Calculations on NaAu3Ga4S8 (space group Pbam) with the Wannier-Mott model (on r²SCAN's masses and permittivity) (remark: by the Wannier-Mott model) yield a theoretical binding energy of the exciton that the optical gap counts of 0.15 eV.
With the Wannier-Mott model (on r²SCAN's masses and permittivity), we obtain for wurtzite gallium mononitride (remark: by the Wannier-Mott model) a theoretical binding energy of the exciton that the optical gap counts of 0.06 eV.